DFT results

orthorhombic MgSiN$_{2}$(100)/rhombohedral Y$_{6}$WO$_{12}$(01$\bar{1}$2) heterostructure
functional: r2SCAN+rVV10 with HSE06 band edges
valence band offset E$_{v}$(MgSiN$_{2}$) − E$_{v}$(Y$_{6}$WO$_{12}$): 1.69 eV
conduction band offset E$_{c}$(MgSiN$_{2}$) − E$_{c}$(Y$_{6}$WO$_{12}$): 2.86 eV

monoclinic Zn$_{3}$Mo$_{2}$O$_{9}$(001)/TiSi2-type RuAl$_{2}$(001) heterostructure
functional: r2SCAN+rVV10 with HSE06 band edges
valence band offset E$_{v}$(Zn$_{3}$Mo$_{2}$O$_{9}$) − E$_{v}$(RuAl$_{2}$): -2.99 eV
conduction band offset E$_{c}$(Zn$_{3}$Mo$_{2}$O$_{9}$) − E$_{c}$(RuAl$_{2}$): 0.82 eV

rhombohedral AgInO$_{2}$(01$\bar{1}$2) on a cubic BP(110) substrate
functional: r2SCAN+rVV10
work of separation W$_{sep}$: 1.73 J m⁻²
shortest distance across the interface: 1.49 Å
interface dipole potential: -0.81 eV

Nb/BeTe(110) Schottky junction
functional: r2SCAN
interface energy: 0.35 J m⁻²

YPS$_{4}$ bilayer
functional: r2SCAN+rVV10
remark: this method failed a lab check: work of separation
ideal work of separation: 0.219 J m⁻²

P4/nmm NdSF(001) on R-3 ZnPdF6(11-20)
functional: r2SCAN+rVV10
work of separation W$_{sep}$: 0.55 J m⁻²
shortest distance across the interface: 2.20 Å
interface dipole potential: -1.46 eV

P-6m2 WN(10-10) on Fm-3m Co2MnSn(100)
functional: r2SCAN+rVV10
work of separation W$_{sep}$: 4.00 J m⁻²
shortest distance across the interface: 2.06 Å
work function difference (WN minus Co$_{2}$MnSn): 0.80 eV

TiSi(010)/Si(110), F interstitial at the interface, 1.59×10¹⁴ per cm²
functional: HSE06
remark: another sort of site lies lower; the contact is strongly strained; an idealized interface; the same calculation in r2SCAN failed its lab check
interfacial segregation energy (Si bulk reference): -1.79 eV
segregation energy E$_{seg}$ from the TiSi interior: -3.19 eV
partitioning energy (bulk TiSi minus bulk Si): 1.40 eV